Calculated properties

Calculations on the gas-phase ligand exchange Ir(hfac)(CO)2 + Si2H6 → IrH(CO)2 + CF3C(O)CHC(CF3)OSiH2SiH3 (hfac: hexafluoroacetylacetonate) with ωB97X-D3(BJ) yield a Ir-H distance (new bond in the first product) of 1.54 Å, a Ir-H Mayer bond order (new bond in the first product) of 0.97, a Hirshfeld charge on the Ir in the first product of -0.01 e, a Si-O distance (new bond in the second product) of 1.71 Å, a Si-O Mayer bond order (new bond in the second product) of 0.97 and a Hirshfeld charge on the Si at the reaction site in the second product of 0.30 e.